1L-MoO₃/1L-WSi₂N₄
functional: HSE06 with r2SCAN's spin-orbit shift
remark: unreliable, as it has next to no gap
calculated lower sheet's gap: 2.73 eV
calculated upper sheet's gap: 3.04 eV

1L-WSeS/1L-WS₂
functional: HSE06 with r2SCAN's spin-orbit shift
calculated lower sheet's gap: 2.04 eV
calculated upper sheet's gap: 1.90 eV

1L-PtSeS/1L-WS₂
functional: HSE06 with r2SCAN's spin-orbit shift
calculated lower sheet's gap: 2.04 eV
calculated upper sheet's gap: 2.11 eV

1L-BiTeBr/1L-GaS
functional: HSE06 with r2SCAN's spin-orbit shift
calculated lower sheet's gap: 3.30 eV
calculated upper sheet's gap: 1.41 eV

HfNBr on BiOI
functional: HSE06 with r2SCAN's spin-orbit shift
calculated lower sheet's gap: 2.01 eV
calculated upper sheet's gap: 2.97 eV

1L-PtO₂/1L-MgAl₂S₄
functional: HSE06 with r2SCAN's spin-orbit shift
calculated lower sheet's gap: 3.02 eV
calculated upper sheet's gap: 3.43 eV

MoO3 on PdS2
functional: HSE06 with r2SCAN's spin-orbit shift
remark: unreliable, as it has next to no gap
calculated lower sheet's gap: 2.21 eV
calculated upper sheet's gap: 3.04 eV

1L-MoS₂/1L-ZrSe₂
functional: HSE06 with r2SCAN's spin-orbit shift
calculated lower sheet's gap: 1.08 eV
calculated upper sheet's gap: 2.07 eV

1L-In2Se3-oct/1L-PdS₂
functional: HSE06 with r2SCAN's spin-orbit shift
calculated lower sheet's gap: 2.21 eV
calculated upper sheet's gap: 1.50 eV

1L-WTeS/1L-MoTeS
functional: HSE06 with r2SCAN's spin-orbit shift
calculated lower sheet's gap: 1.49 eV
calculated upper sheet's gap: 1.65 eV

1L-ZrSSe/1L-PtTeS
functional: HSE06 with r2SCAN's spin-orbit shift
calculated lower sheet's gap: 1.23 eV
calculated upper sheet's gap: 1.38 eV

1L-HfSeS/1L-WS₂
functional: HSE06 with r2SCAN's spin-orbit shift
calculated lower sheet's gap: 2.04 eV
calculated upper sheet's gap: 1.41 eV

1L-ZrS₂/1L-HfS₂
functional: HSE06 with r2SCAN's spin-orbit shift
calculated lower sheet's gap: 2.01 eV
calculated upper sheet's gap: 1.98 eV

1L-ZnPS₃/1L-BiOI
functional: HSE06 with r2SCAN's spin-orbit shift
calculated lower sheet's gap: 2.01 eV
calculated upper sheet's gap: 3.43 eV

ZrS2 on PdSe2
functional: HSE06 with r2SCAN's spin-orbit shift
calculated lower sheet's gap: 2.25 eV
calculated upper sheet's gap: 1.98 eV

1L-In2Se3-oct/1L-WSeS
functional: HSE06 with r2SCAN's spin-orbit shift
calculated lower sheet's gap: 1.90 eV
calculated upper sheet's gap: 1.50 eV